Simulation summary

crystal; system; theory; remark; Arrhenius activation energy of the surface reaction starting from the adsorbed state at 250 °C [eV]; lg(A/s⁻¹) for the forward reaction of the adsorbed reactant, T = 250 °C; log10 of the forward rate constant from the adsorbed state (s⁻¹) at 250 °C
amorphous SiO2 with 4.1 OH/nm²; "reaction O-H* + Ru(acac)3 → O-Ru(acac)2* + Hacac (Ru(acac)3 = tris(acetylacetonato)ruthenium) at a full inhibitor layer of acetic acid (bound by AcOH + OH* → C2H3O2* + H2O; 3.4 per nm²), A = 1.45 nm², P = 10 Pa"; transition-state theory on r²SCAN+rVV10; "not checked against measurements; an unconfirmed saddle; crowded by its periodic images; one patch of a glass that a learned potential made; the slab has a lower form; with estimated vibrations"; 2.38; 10.5; -12.4